DFT results

HfTaV2C4 in C2/m, +3% uniaxial strain along [100]
functional: DFT (PBEsol)
atomic volume: 10.3 Å3/atom